Simulation summary

compound; case; functional; remark; result
Be-doped rock-salt MgO (1 Be replacing Mg in 16 formula units); (111) epilayer, biaxial strain -1%, SG Cm; r2SCAN+rVV10; not checked against measurements; "O contribution to the valence band maximum 0.98; O contribution to the conduction band minimum 0.50; Mg contribution to the conduction band minimum 0.43; Be contribution to the conduction band minimum 0.07"
rutile TiO2; (001) film at -1% biaxial strain, space group P42/mnm; r2SCAN+rVV10; not checked against measurements; "O contribution to the valence band maximum 0.98; Ti contribution to the conduction band minimum 0.97"
anatase TiO2 with 1 Be for Ti and 2 F for O in 8 formula units; lowest arrangement found, stress-free, space group P1; r2SCAN+rVV10; not checked against measurements; "O contribution to the valence band maximum 0.97; Ti contribution to the conduction band minimum 0.97"
perovskite polymorph of KTaO3; (001) epitaxial film at a biaxial misfit strain of -2%, P4mm phase; r2SCAN+rVV10; not checked against measurements; "O contribution to the valence band maximum 1; Ta contribution to the conduction band minimum 0.94"
Ruddlesden-Popper Sr2TiO4 with 1 Ti replaced by Zr per 4 formula units; fully relaxed, space group P4/m; r2SCAN+rVV10; not checked against measurements; "O contribution to the valence band maximum 0.97; Ti contribution to the conduction band minimum 0.95"
anatase TiO2 supercell of 16 formula units with 2 Ti replaced by Al and 1 O vacancy; stress-free P1 structure, one SQS configuration; r2SCAN+rVV10; not checked against measurements; "O contribution to the valence band maximum 0.96; Ti contribution to the conduction band minimum 0.95; O contribution to the conduction band minimum 0.05"
perovskite polymorph of SrSnO3; (001)-oriented film under +3% biaxial strain, Pnma phase; r2SCAN+rVV10; not checked against measurements; "O contribution to the valence band maximum 0.95; O contribution to the conduction band minimum 0.51; Sn contribution to the conduction band minimum 0.45"
a (001) superlattice of anatase TiO2 and ZrO2; 3 and 1 cation planes in turn, stress-free, space group C2; r2SCAN+rVV10; "not checked against measurements; its symmetry isn't settled"; "O contribution to the valence band maximum 0.98; Ti contribution to the conduction band minimum 0.96"
anatase TiO2 co-doped with 1 Y substituting for Ti and 1 interstitial H per 8 formula units; stress-free P1 structure, lowest-energy arrangement identified; r2SCAN+rVV10; not checked against measurements; "O contribution to the valence band maximum 0.96; Ti contribution to the conduction band minimum 0.97"
perovskite SrTiO3 with 1 La for Sr and 1 Al for Ti in 4 formula units; lowest arrangement found, (001) film at +1% biaxial strain, space group P1; r2SCAN+rVV10; "not checked against measurements; for one orientation of the dopants"; "O contribution to the valence band maximum 0.97; Ti contribution to the conduction band minimum 0.95"
rutile TiO2; (101) film strained by 50% of its lattice mismatch with MoO2, P1 phase; r2SCAN+rVV10; "not checked against measurements; its symmetry isn't settled"; "O contribution to the valence band maximum 0.95; Ti contribution to the valence band maximum 0.05; Ti contribution to the conduction band minimum 0.96"
rutile TiO2 with 4 In for Ti and 4 Ta for Ti in 8 formula units; lowest arrangement found, stress-free, space group P-421m; r2SCAN+rVV10; not checked against measurements; "O contribution to the valence band maximum 1; Ta contribution to the conduction band minimum 0.67; In contribution to the conduction band minimum 0.29"